When a neutral Ca vacancy in a sheet of CaMnCl6 (32-atom cell) is calculated with PBEsol+DMFT, the largest lasting magnetic moment of any d shell in the paramagnetic regime is 3.198 μB and the max. d-shell μ_inst is 3.413 μB. We ran PBEsol on cubic ZrPtZn2 [F-43m, #216] and found that its density of states N(E) averaged over approximately E_F ± 0.4 eV is 0.393 states/eV per atom. When a two-dimensional crystal of monoclinic ScSb3Se4Te2 [Cm, #8] (1-layer) is calculated with rev-vdW-DF2, the ΔH_f is -0.51 eV/atom. When a tetragonal TaIr4Al5(1 0 1) slab [P4/mmm, #123] (8.7 Å thick) is calculated with r2SCAN, the WF is 4.18 eV. When a cubic Mn(1 1 0) slab [Pm-3n, #223] (8.5 Å thick) is calculated with SOGGA (remark: doubtful), the WF is 4.20 eV. Experiment gives Mn (I-43m) a work function of 4.14 eV (contact potential). We ran BEEF-vdW on Sn replacing Zr (Sn_Zr) in orthorhombic ZrTe5 [Cmcm, #63] (1 out of 6) (remark: doubtful) and found that its substitution energy is 3.47 eV. We ran r²SCAN+rVV10 on Au replacing Ni (Au_Ni) (5-fold site) in tetragonal YNi3Si3 [I4/mmm, #139] (1 out of 12) and found that its substitution energy is 1.09 eV. We ran HSE06 on a hexagonal Ti4InBiN2(11-20) slab [P-6m2, #187] (8.0 Å thick) and found that its WF is 3.66 eV. When a neutral Ni-on-Sn antisite defect (Ni_Sn) in cubic ZrPdNiSn [F-43m, #216] (32-atom supercell, elemental reference states) is calculated with r2SCAN, the formation energy is 1.37 eV. When a hexagonal LaNiIn(10-10) slab [P-62m, #189] (19.2 Å thick) is calculated with HISS, the WF is 2.72 eV. We ran PBEsol on tetragonal Fe2Pt5Ni3 [P4/mmm, #123] and found that its ΔH_f is -0.14 eV/atom. When S substituting for P (next to 3 Mo and 3 W) in TaW2MoP4 [P3m1] (1 in 16) is calculated with MS-B86bl, the density of states N(E) averaged over approximately E_F ± 0.4 eV is 0.408 states/eV per atom. When MgPbS2 [R-3m] is calculated with r2SCAN, the directionally averaged hole effective mass (harmonic mean) is 0.347 m0. We ran r2SCAN on a neutral Ag interstitial in Fr2AgGaF6 [Fm-3m] (30-atom cell) and found that its largest atomic shift in the host crystal is 0.507 angstrom. We ran MS-B86bl on orthorhombic ordered Hg0.6Zn0.4Te [Imm2, #44] (remark: doubtful: it includes the strain energy of another functional's geometry) and found that its ΔH_f is -0.30 eV/atom. We ran optPBE-vdW on N replacing O (N_O) in tetragonal Ca4AsBiO [I4mm, #107] (1 out of 5) (remark: doubtful: it includes the strain energy of another functional's geometry) and found that its substitution energy is 4.63 eV. We ran HSE06 on a hexagonal ordered Ba0.75Sr0.25(11-20) slab [P-6m2, #187] (4.3 Å thick) and found that its density of states N(E) averaged over approximately E_F ± 0.2 eV is 1.753 states/eV per atom. When a neutral Ti vacancy (V_Ti) (next to 4 Co, 6 Ti and 4 Zn) in tetragonal Ti4CoZn3 [P4/mmm, #123] (32-atom supercell, elemental reference states) is calculated with PBEsol, the formation energy is 1.57 eV. We ran HSE06 on a neutral Pb vacancy in Sc2Pd2Pb [P4/mbm] (30-atom cell) and found that its density of states N(E) averaged over approximately E_F ± 0.4 eV is 0.467 states/eV per atom. We ran PET-MAD-S 1.6 (machine-learned potential) on Ta substituting for Zr in Hf3Zr3VBi2 [P31m] (1 in 9) and found that its substitution energy is 1.63 eV. When Os replacing Ru (Os_Ru) in trigonal SrRu2O6 [P-31m, #162] (1 out of 6) is calculated with r2SCAN (remark: doubtful: the cells may be in different spin or electronic states, so their differences needn't come from the stated change), the substitution energy is -2.50 eV. When monoclinic ordered Hf0.5Zr0.25Ti0.25O2 [C2/m, #12] is calculated with PBEsol, the length of lattice vector a is 9.506 angstrom, the unit-cell edge length b is 6.318 angstrom and the c lattice constant is 4.785 angstrom. We ran HSE06 on A15 Ta3Au and found that its density of states N(E) averaged over approximately E_F ± 0.4 eV is 0.909 states/eV per atom. When the (110) surface of MgRu2Al3 [P4/mmm] (8.7 Å film) is calculated with r2SCAN, the WF is 4.41 eV. We ran HISS on a neutral Ti vacancy (next to 2 C and 4 N) in Ti2NbC2N [I4mm] (30-atom cell) and found that its density of states N(E) averaged over approximately E_F ± 0.4 eV is 0.201 states/eV per atom. We ran HSE06 on Ge substituting for Al in Ag2ZnAlTe4 [I-4] (1 in 4) and found that its density of states N(E) averaged over approximately E_F ± 0.4 eV is 0.437 states/eV per atom. We ran PBEsol on orthorhombic ScCuSnS3 [Cmc21, #36] and found that its frequency of the lowest Γ-point optical mode (negative values denote imaginary frequencies) is 32.87 cm-1. We ran r2SCAN on orthorhombic TiRhCu [Cmcm, #63] and found that its calculated electronic band gap is 0.00 eV. We ran HSE06 on a tetragonal LaPd4Ge2(0 0 1) slab [P42/mnm, #136] (9.8 Å thick) and found that its density of states N(E) averaged over approximately E_F ± 0.2 eV is 0.541 states/eV per atom. We ran r²SCAN+rVV10 on Te replacing Mg (Te_Mg) in B1 MgSe (1 out of 27) and found that its substitution energy is 5.28 eV. When Sm replacing Y (Sm_Y) (site 3 of 3) in monoclinic LaY5Sb6 [C2/m, #12] (1 out of 15) is calculated with PBEsol, the substitution energy is 0.43 eV. We ran HSE06 on a trigonal Si4CGe3(11-20) slab [P3m1, #156] (9.2 Å thick) and found that its calculated electronic band gap is 0.69 eV.